Mo-Al compound Mo3Al8 (space group C2/m), Li substitutional on Al (site 4 of 4), 1 in 24 by r²SCAN+SOC => N(E) within ~0.4 eV of EF 0.281 states/eV per atom
indium tin oxide (InSnO3) (space group P-31m) by DFT (PBEsol) => photon energy at which the absorption coefficient reaches 10 μm⁻¹ 2.540 eV, R at 589 nm 16.68 %, n(589 nm) 2.350, k at 589 nm 0.241, n(193 nm) 1.792, k at 193 nm 0.868
lanthanum aluminum germanide (LaAlGe2) (space group P-3m1) by hybrid DFT (HSE06) => theoretical bandgap 0.00 eV
barium gallium oxide (Ba3GaO5) (space group I4/mcm), neutral O vacancy (6-fold site), 36-atom cell by r²SCAN+rVV10 => N(E) within ~0.4 eV of EF 0.666 states/eV per atom
Mn-Fe-Ni-Ga compound MnFeNiGa (space group F-43m) by PET-OMat-S (machine-learned potential) => ΔHf -0.17 eV atom⁻¹
Ti2NbCN2 (space group I4/mmm) by DFT (LDA) (remark: doubtful: it includes the strain energy of another functional's geometry) => ΔHf -1.77 eV atom⁻¹
Hf3Zr2CN4 (space group I4/mmm), (110) surface plane, 6.8 Å film by DFT (PBEsol) => E_vac − EF 2.53 eV
CaPdIn (space group P31m) by hybrid DFT (HSE06) => N(E) within ~0.4 eV of EF 0.409 states/eV per atom
Ca2CrPO7 (space group Cm) by DFT (r2SCAN) (remark: doubtful: differences from other cells or methods may come from unequal k-meshes, smearings or other settings) => maximum local spin moment 0.807 Bohr magnetons
Y-Sc-Ag-Cu compound YScAgCu (space group P4mm), (110) surface plane, 4.8 Å film by HSEsol => N(E) within ~0.2 eV of EF 0.767 states/eV per atom
NbW3Mo2 (space group Imma), (110) surface, 8.1 Å film by hybrid DFT (HSE06) (remark: doubtful: it includes the strain energy of another functional's geometry) => E_surf 3.81 J/m²
palladium platinum germanide (PdPtGe) (space group P3m1), (11-20) surface plane, 4.1 Å film by v2-sregTM => E_vac − EF 4.88 eV
MnSn4Te5 (space group I4) by EV93 (remark: not the ground state) => maximum local spin moment 4.295 Bohr magnetons
chromium zinc carbide (Cr2ZnC) (space group P63/mmc), neutral C vacancy, 32-atom cell by PBEsol+DMFT (remark: doubtful: the result may owe much to the strain of another method's geometry) => maximum PM-phase persistent d-shell moment 0.623 Bohr magnetons, max. d-shell μ_inst 2.108 Bohr magnetons
Bi2STeI2 (space group Pm), isolated sheet, 3 layers by HSE06+D3 => cleaving energy 0.18 J/m²
Ir2O2F3 (space group C2/c), (001) surface plane, 13.6 Å film by DFT (r2SCAN) => N(E) within ~0.2 eV of EF 0.460 states/eV per atom
Ag-Cu compound AgCu3 (space group P4/mmm), (110) surface plane, 9.5 Å film by DFT (PBEsol) => theoretical bandgap 0.00 eV
Ga2B5N6As (space group Cm), neutral N vacancy (site 5 of 6), 42-atom cell by DFT (r2SCAN) (remark: doubtful: the result may have an error that comes from the set-up or the analysis) => mean outward relaxation of the nearest neighbours around the defect 0.121 Å
yttrium gold silicide (YAuSi) (space group Pnma), (001) surface plane, 11.6 Å film by hybrid DFT (HSE06) => theoretical bandgap 0.00 eV
Sr2Pt4CuAl3 (space group P-4m2), In substituting for Al (4-fold site), 1 in 12 by DFT (r2SCAN) => substitutional energy 0.46 eV
Ca-Mg-In compound CaMgIn (space group Pnma) by r²SCAN+SOC (remark: doubtful: it includes the strain energy of another functional's geometry) => ΔHf -0.42 eV atom⁻¹
palladium zinc antimonide (Pd8Zn2Sb) (space group C2/m), (110) surface plane, 11.6 Å film by hybrid DFT (HSE06) => E_vac − EF 4.53 eV
HfWO4 (space group Cmmm), (100) surface, 6.8 Å film by DFT (PBEsol) => N(E) within ~0.2 eV of EF 0.358 states/eV per atom
Co-Ni-Cu compound Co3NiCu3 (space group Imm2) by PET-OMat-S (machine-learned potential) => ΔHf 0.05 eV atom⁻¹